Computed values

Calculations on rock salt magnesium selenide with G₀W₀@r2SCAN (with r2SCAN's spin-orbit coupling added) yield a theoretical direct bandgap E_g,dir (G0W0 with SOC) of 4.21 eV and a theoretical difference between the direct and fundamental band gaps (G0W0+SOC) of 0.79 eV.
Calculations on rhombohedral AsInSeZn (R3m) with G₀W₀@r2SCAN (with r2SCAN's spin-orbit coupling added) yield a theoretical direct bandgap E_g,dir (G0W0 with SOC) of 1.04 eV and a theoretical difference between the direct and fundamental band gaps (G0W0+SOC) of 0.00 eV.